{"compound": "GeSe2", "space_group": "P-3m1", "method": "LDA", "remark": "doubtful: it includes the strain energy of another functional's geometry", "formation energy per atom [eV per atom]": -0.14, "measured": "GeSe2 (phase not stated): formation enthalpy -93.2 kJ/mol, or -0.322 eV/atom (single crystal, 298.15 K, mean of two discrepant calorimetric methods, uncertainty 12 kJ/mol, fluorine combustion)"}
{"compound": "BaPbAsI", "space_group": "Pmm2, orthorhombic", "method": "PW91", "remark": "doubtful: the gap is so narrow that the bands may be crossed or inverted", "calculated E_gap [eV]": 0.13}
{"compound": "LiAgPdO2", "space_group": "Imm2, orthorhombic", "method": "RPBE", "calculated E_gap [eV]": 0.74}
{"compound": "C", "system": "sheet, two layers, parallel, C over a hollow", "method": "WC", "E_vac − EF [eV]": 4.58}